Simulation summary

Within r2SCAN, cubic HfTi7N8 (Fm-3m) is found to have a phonon energy at which the cumulative resistivity at 77 K reaches 50% of its total of 22 meV.